Simulation summary

## Ag substituting for Ni at the (110) twin boundary in MnP-type NiSi, 1.47 solute atoms per nm²
r²SCAN results
shortest Ag–Si interatomic distance: 2.44 Å
shortest Ag–Ni interatomic distance: 2.66 Å
QTAIM (Bader) atomic charge of the Ag solute: -0.34 e
normal expansion relative to the clean grain boundary: 0.10 Å

## Σ11 (113) symmetric tilt grain boundary about the [11̄0] axis in fluorite CoSi₂, with Ag substituting for Co, solute coverage of 1.07 nm⁻²
r²SCAN results
shortest Ag–Si interatomic distance: 2.48 Å
shortest Ag–Co interatomic distance: 2.71 Å
normal expansion relative to the clean grain boundary: 0.10 Å